Sb1 Zr3 [Pm-3n] was studied in r²SCAN+rVV10, where its magnetic moment per atom equals 0.00 μB/atom.

Within r2SCAN meta-GGA, Ge3 S7 Se5 Zn6 [P2221] is found to have a magnetic moment per atom of 0.00 μB/atom.

Within r²SCAN+rVV10, Cs4 K1 P3 Th1 [C2/m] is found to have a magnetic moment per atom of 0.00 μB/atom.

Cu2SO4 [Fddd] was studied in r²SCAN+D4, where its magnetic moment per atom equals 0.00 μB/atom.

ruthenium monophosphide (RuP) [F-43m] was studied in r2SCAN meta-GGA, where its magnetic moment per atom equals 0.00 μB/atom.

Li1 Te3 Zr2 [R3m] was studied in HSE06 hybrid DFT, where its magnetic moment per atom equals 0.02 μB/atom.

Within DFT (PBE), Li4TlSe [Cmcm] is found to have a magnetic moment per atom of 0.00 μB/atom.

YScSe2 [R-3m] was studied in r2SCAN meta-GGA, where its magnetic moment per atom equals 0.00 μB/atom.

B1 Br2 O3 Rb1 Zn2 [R32] was studied in r2SCAN meta-GGA, where its magnetic moment per atom equals 0.00 μB/atom.

Br2 O4 Zn1 [I-42d] was studied in r2SCAN meta-GGA, where its magnetic moment per atom equals 0.00 μB/atom.

Within rev-vdW-DF2, Sr2PbN [Cmcm] is found to have a magnetic moment per atom of 0.00 μB/atom.

Al3 B4 Be4 [I4/mmm] was studied in r2SCAN meta-GGA, where its magnetic moment per atom equals 0.00 μB/atom.